crystal; space group; case; functional; remark; result; experiment
NbGe32Si31; P-43m; -; r²SCANh; the magnetic order is undecided; "maximum atomic magnetic moment μ_max 0.58 Bohr magnetons; magnetisation μ_0M 0.01 T"; -
Tl4Au6Se5; P31m; -; r²SCANh; -; magnetization M 0.00 μB per atom; -
alpha-Ga2O3; R-3c; -; DFT (PBEsol); -; formation energy per atom -1.92 eV/atom; Ga2O3 (monoclinic, C2/m): formation enthalpy = -1089.1 kJ/mol (298 K)
CuCrTeO6; Pnn2; -; r²SCAN+U; -; "density ρ 6.07 g/cm^3; E_compound − E_competing phases 47 meV per atom; density of states at the Fermi level 0.09 per eV per atom"; -
MnGa2Se4; I-4; gap: G0W0, wavelength: 589, thickness: 500; r²SCAN with independent particles and G0W0's gap, where absorption reaches 1 per μm; -; optical absorption edge taken at α = 1 μm⁻¹ 3.11 eV; -
Sr2GaO3Br; P4/nmm; -; DFT (r2SCAN); -; "modulus of rigidity 31 GPa; elastic modulus (E) 75 GPa"; -
A15 Nb3Rh; -; -; r²SCAN+rVV10; -; magnetization M 0.00 μB per atom; -
Ag2CdZn3Ga2S8; P1; -; an optimally tuned hybrid (PBE-based, with a spin-orbit correction); -; theoretical energy difference ΔE_g between the smallest direct and fundamental band gaps using the optimally tuned (OT) hybrid 0.00 eV; -
Fe15NiP64; C2; -; DFT (r2SCAN); -; V/N 14.2 Å³/atom; -
Sr5In3; I4/mcm; -; revTPSS; -; magnetization M 0.00 μB per atom; -
K2AuSb; Cmcm; neutral V_Au defect; r²SCAN+rVV10; -; total magnetic moment change ΔM upon vacancy formation 1 Bohr magnetons; -
melilite-type Ba2MgGe2O7; -; -; hybrid DFT (HSE06); -; magnetization M 0.00 μB per atom; -